Simulation summary

At the r2SCAN+rVV10 level, amorphous As22Ga20Se36S22 (remark: a learned potential made the glass; this method failed its lab check; its conductivities tend to be low) shows a thermal conductivity at 300 K from Allen-Feldman theory of 0.189 W/(m K) and a heat diffusivity at 300 K of 0.130 mm²/s. According to r2SCAN with HSE06's shift, a-Bi15Ga10.1Ti6Te6.4O62.5 (remark: a learned potential made the glass) has a calculated optical band gap E_g from the Tauc plot of 3.811 eV and an index of refraction at 633 nm of 2.216. At the a learned potential level, a-Si28.8Sr6.8O64.4 shows a mass density (ρ) of 2.669 g/cm3, an atomic number density of 66.055 atoms/nm³ and an average cation coordination number of 4.497. According to r2SCAN+rVV10, a-Hf20.3La8Si4.9Al1.7O65 (remark: a learned potential made the glass) has an electronic dielectric constant ε_el of 3.93 and a static dielectric constant κ of 18.5.